With r2SCAN, we obtain for tetragonal Ti5MoSn2 (I4/mmm) a formation energy per atom of -0.3 eV/atom. With r2SCAN, we obtain for tetragonal CaRuCuSi2 (I-4m2) a formation energy per atom of -0.5 eV/atom. Experimentally, KF·2H2O (Pmc21) has a formation enthalpy of -278.11 kcal/mol for KF(H2O)2 (298 K). With r2SCAN+rVV10, we obtain for orthorhombic KF·2H2O (Pmc2_1) a formation energy per atom of -1.6 eV/atom. Calculations on monoclinic Ta4Ni3S16 (C2/m) with r2SCAN+rVV10 yield a formation energy per atom of -0.8 eV/atom. Calculations on orthorhombic Hf3Ni2Ir (Cmmm) with r2SCAN yield a formation energy per atom of -0.6 eV/atom. Calculations on orthorhombic Pd2PtCu4 (Immm) with r2SCAN yield a formation energy per atom of 0.0 eV/atom. With r2SCAN+U, we obtain for monoclinic Cs2RbCrO4 (C2) a formation energy per atom of -1.9 eV/atom. Calculations on orthorhombic Ti6VIr5 (Immm) with r2SCAN yield a formation energy per atom of -0.9 eV/atom. With r2SCAN, we obtain for hexagonal V2P (P-62m) a formation energy per atom of -0.8 eV/atom. Calculations on GaSF (Pmn21) with r2SCAN+rVV10 yield a formation energy per atom of -1.6 eV/atom. With r2SCAN+rVV10, we obtain for trigonal AuInTe2 (P3m1) a formation energy per atom of -0.2 eV/atom. Calculations on tetragonal Cs2PaBr5F (I4mm) with r2SCAN+rVV10 yield a formation energy per atom of -2.2 eV/atom. Calculations on rhombohedral Rb4NpPu3Te8 (R-3m) with r2SCAN+rVV10 yield a formation energy per atom of -1.5 eV/atom. Calculations on C8H7IO4 (Fdd2) with r2SCAN+rVV10 yield a formation energy per atom of -0.3 eV/atom. Calculations on hexagonal Y3Ge5 (P-62c) with r2SCAN yield a formation energy per atom of -0.8 eV/atom. Calculations on triclinic Sr4Pt9Al24 (P-1) with r2SCAN yield a formation energy per atom of -0.9 eV/atom.